Calculated properties

crystal  symmetry  method  electronic permittivity by r2SCAN
Sr₂H₂IBr  P2₁/m, monoclinic  DFT (r2SCAN)  3.90
BaBrO₄Cl  Cm, monoclinic  DFT (r2SCAN)  3.23
CsSbF4  P21  DFT (r2SCAN)  2.29
NbAlO₄  I4₁md, tetragonal  DFT (r2SCAN)  4.77
ZrMgLi₂S₄  C2/m, monoclinic  DFT (r2SCAN)  6.51
Hg₃SbS₄Cl  P6₃mc, hexagonal  DFT (r2SCAN)  6.97
Al₂GaLi₃O₆  C2/m, monoclinic  DFT (r2SCAN)  3.09
PaTlO₄  R3̄m, rhombohedral  DFT (r2SCAN)  6.43
TaAlO₄  C2/m, monoclinic  DFT (r2SCAN)  3.65
Cs₂O₂  Immm, orthorhombic  DFT (r2SCAN)  2.97
ZnBa₂O₃  Cmcm, orthorhombic  DFT (r2SCAN)  3.98
MgAgF₃  R3̄, rhombohedral  DFT (r2SCAN)  2.43